Calculated properties

reaction Mo(PhEt)* + O* → Mo* + cyclo[C(CH2CH3)(O)CHCHCHCHCH]* on Mo(110), PhEt: ethylbenzene by rev-vdW-DF2 (remark: the saddle is only one stage's, and another may be higher; the barrier may be far too high, as the path may not begin at the reactant's lowest pose; DFT didn't follow the whole path) -> Mo-C bond length in the transition state (breaking bond) 3.29 Å, d(C–O) at the transition state for the incipient bond 1.48 Å, magnitude of the imaginary frequency at the transition state in the rigid-slab approximation 45 cm^-1, net atomic Bader charges summed over the adsorbate in the transition state -1.73 e, zero-point energy contribution to the forward activation barrier 0.03 eV